DFT results

Task: estimate the r2SCAN+rVV10 result for the orthorhombic Cu3Sn(021)/1T'-MoTe2(001) interface.
Answer: work of separation 0.71 J/m^2, shortest film–substrate distance 2.58 angstrom and contact potential difference (CPD) -0.26 eV

Task: estimate the r2SCAN+rVV10 with HSE06 band edges result for rock-salt MgO(100) on an orthorhombic OsP2(101) substrate.
Answer: valence band step from OsP2 to MgO -2.21 eV and conduction band step from OsP2 to MgO 3.10 eV

Q: What does r2SCAN with HSE06 band edges give for ScAs on top of ZnO(10-10) (remark: this method failed its lab check)?
A: The electron Schottky barrier is -0.39 eV and the hole Schottky barrier is 2.89 eV.

Q: What does r2SCAN+rVV10 give for the hexagonal LaCu2(10-11)/hexagonal Ru(10-10) interface?
A: The work of separation is 3.68 J/m^2, the shortest film–substrate distance is 2.45 angstrom and the contact potential difference (CPD) is -1.63 eV.

Q: What does r2SCAN meta-GGA give for HfSi on top of Ge(110)?
A: The specific interface energy γi is 1.14 J/m^2.

Task: estimate the r2SCAN+rVV10 with HSE06 band edges result for tetragonal CuAlSe2(101) covered by cubic V3Sn(110) (remark: this method failed a lab check: a barrier's change between two metals on one substrate).
Answer: electron Schottky barrier 1.18 eV and hole Schottky barrier 1.13 eV

Q: What does r2SCAN with hybrid band edges give for a-Ti0.8Al0.2O1.9 in contact with InGaAs2 (remark: a learned potential made the glass; this method failed its lab check)?
A: The electron tunneling barrier is 1.65 eV and the hole tunneling barrier is 2.548 eV.

Q: What does r2SCAN with HSE06 band edges give for VPt on AlN(0001) (remark: this method failed its lab check)?
A: The electron Schottky barrier is 3.21 eV and the hole Schottky barrier is 2.40 eV.

Q: What does r2SCAN meta-GGA give for VZn3 on top of ZnO(0001)?
A: The specific interface energy γi is 0.74 J/m^2.

Q: What does r2SCAN+rVV10 with HSE06 band edges give for cubic Cs2TeBr6(111) on a rhombohedral Bi2Te2Se(0001) substrate?
A: The valence band step from Bi2Te2Se to Cs2TeBr6 is -0.97 eV.

Task: estimate the r2SCAN+rVV10 with HSE06 band edges result for orthorhombic AlGaN2(100) [wurtzite (11-20)] on an orthorhombic TiP2S6(100) substrate.
Answer: valence band step from TiP2S6 to AlGaN2 -0.26 eV and conduction band step from TiP2S6 to AlGaN2 1.81 eV

Task: estimate the r2SCAN+rVV10 result for the cubic PdCu3(100)/triclinic HfZrO4(001) [baddeleyite (001)] interface.
Answer: shortest film–substrate distance 1.94 angstrom and interface dipole 0.48 eV